formula, space group, case, theory, remark, calculated electronic band gap [eV]
HfAuAg, -, "slab model of the (110) surface, about 8 Å thick, with Hg for the outermost Ag", HISS, -, 0.00
orthorhombic La4NiPdN4, Cmmm, -, HSE06, -, 0.00
SrB2C2, -, "slab model of the (100) surface, about 8 Å thick ({110} on the underlying tetragonal axes)", HISS, -, 1.45
monoclinic Ni2AlP (010) surface, P21/c, 8.2 Å film, HISS, -, 0.00
rhombohedral CaHf3N, R-3m, -, r2SCAN, -, 0.00
YScNi2Zn, Imm2, -, HSE06, -, 0.00
FeRu2Ir8, Cm, -, HSE06, not the ground state, 0.00
trigonal Os3As2, P-3m1, -, HSE06, -, 0.00
ZrSn3Se6Te2, P1, -, rev-vdW-DF2, -, 0.00
monoclinic LiFePb2O6 (010) surface, C2/c, 7.9 Å film, PBEsol+DMFT, not the ground state, 0.00
tetragonal CoC4N6, P42/mnm, -, HSE06, -, 3.95
cubic MgLaAgIn (110) surface, F-43m, 10.3 Å film, HSE06, -, 0.00
orthorhombic FrNa2P, Pmmn, -, r²SCANh, -, 0.88
monoclinic Mg4MnCd3S4Te4, Cm, -, HSE06, -, 2.24
SrHN, I4mm, "(110) surface, 15.9 Å film", HSE06, -, 1.90
tetragonal Fe4Rh5Cu, P4/mmm, -, r2SCAN, -, 0.00
tetragonal VPtGa (110) surface, I4mm, 7.8 Å film, HSEsol, -, 0.00
tetragonal KAuS2, P4/mbm, -, v2-sregTM, -, 1.26
cubic LiNbCoAl, F-43m, -, WC, -, 0.48
triclinic YBi5Sc2O12, P1, -, HSE06, -, 3.48
tetragonal Ru3RhAl4 (100) surface, I4/mmm, 8.4 Å film, HSE06, -, 0.00
LiGaPb2O6, P-31m, "(10-10) surface, 4.7 Å film", HSEsol, -, 1.38
KSnFI2, P21/m, -, HISS, -, 3.60
tetragonal Mn2RhAuSb2, P-4m2, -, BEEF-vdW, -, 0.00